Computed values

ordered Zn0.5Cd0.5PO3 (R3)
functional: SevenNet-0+D3(BJ) (machine-learned potential)
formation energy: -1.52 eV per atom

Ta3Mo3Al2C4 (P3m1)
functional: SCAN
remark: doubtful: it includes the strain energy of another functional's geometry
formation energy: -0.39 eV per atom

chalcopyrite zinc germanium arsenide
functional: DFT (PBEsol)
formation energy: -0.13 eV per atom
experiment: formation enthalpy = -73.2 kJ/mol

SnSO (Pna21)
functional: DFT (r2SCAN)
remark: doubtful: it includes the strain energy of another functional's geometry
formation energy: -0.86 eV per atom

potassium tetrabromopalladate(II) (P4/mmm)
functional: DFT (PBE)
remark: doubtful: it includes the strain energy of another functional's geometry
formation energy: -1.26 eV per atom
experiment: formation enthalpy = -908.8 kJ/mol

Zn2NCl (R3m), ultrathin sheet, 1L
functional: DFT-LDA
remark: doubtful: it includes the strain energy of another functional's geometry
formation energy: -0.42 eV per atom

ordered Ga0.6Al0.2In0.2As0.2Sb0.8 (Cm)
functional: DFT (PBEsol)
formation energy: -0.14 eV per atom

In3Se2S, ultrathin sheet
functional: DFT (PBE)
formation energy: -0.52 eV per atom